First-principles data

Within GGA-PBEsol, SMoO6 [P4/mmm] (at p = 5 GPa) is found to have a density of states within about 0.2 eV of the Fermi level of 0.388 states/eV per atom.
SnC7 [Cm] was studied in GGA-PBE, where its density of states within about 0.2 eV of the Fermi level equals 0.216 states/eV per atom.
1T-titanium diselenide [P-3m1] (at p = 3 GPa) was studied in r²SCAN+D3(BJ), where its density of states within about 0.2 eV of the Fermi level equals 0.248 states/eV per atom and its mean Fermi velocity equals 3.711 10⁵ m/s.
Zr2CSe MAX phase was studied in GGA-PBEsol, where its density of states within about 0.2 eV of the Fermi level equals 0.191 states/eV per atom.
Within GGA-PBEsol, Ti2MoN3 [I4/mmm] (at p = 16 GPa) is found to have a density of states within about 0.2 eV of the Fermi level of 0.494 states/eV per atom.
Hf4TiC5 [Immm] (-1.6% (100) biaxial strain) was studied in GGA-PBEsol, where its density of states within about 0.2 eV of the Fermi level equals 0.139 states/eV per atom, its energy relative to the unstrained cell equals 11.71 meV/atom and its mean in-plane stress, positive in tension equals -9.725 GPa.
Within GGA-PBEsol, Mo2NiAl [Fm-3m] (at p = 6 GPa) is found to have a density of states within about 0.2 eV of the Fermi level of 0.939 states/eV per atom and a mean Fermi velocity of 3.168 10⁵ m/s.
MgCuPCl [I-4m2] was studied in GGA-PBE, where its density of states within about 0.2 eV of the Fermi level equals 0.456 states/eV per atom.
Within GGA-PBEsol, VSi [Amm2] is found to have a density of states within about 0.2 eV of the Fermi level of 0.550 states/eV per atom and a mean Fermi velocity of 4.451 10⁵ m/s.
rock-salt AlAs [Fm-3m] was studied in r²SCAN, where its density of states within about 0.2 eV of the Fermi level equals 0.356 states/eV per atom and its mean Fermi velocity equals 7.247 10⁵ m/s.
TiTa2W2Cr [C2/m] was studied in PBE+SOC, where its density of states within about 0.2 eV of the Fermi level equals 0.479 states/eV per atom.
Within r²SCAN, InBAsSb [Pmm2] (remark: doubtful) is found to have a density of states within about 0.2 eV of the Fermi level of 0.236 states/eV per atom.
Li2Fe2PAs [P4mm] (+3% (110) biaxial strain) was studied in GGA-PBE, where its density of states within about 0.2 eV of the Fermi level equals 0.567 states/eV per atom.
Within r²SCAN, Ba2ZrTe4 [I4/mmm] (remark: doubtful) is found to have a density of states within about 0.2 eV of the Fermi level of 0.074 states/eV per atom.
Within GGA-PBE, SrHfSb6 [Cm] (at p = 1.5 GPa) is found to have a density of states within about 0.2 eV of the Fermi level of 0.463 states/eV per atom.
Within r²SCAN, InSn [Cmme] (-4.5% (100) biaxial strain) (remark: doubtful: the k-mesh, or the interpolation on it, may be too coarse) is found to have a density of states within about 0.2 eV of the Fermi level of 0.531 states/eV per atom and a mean Fermi velocity of 9.881 10⁵ m/s.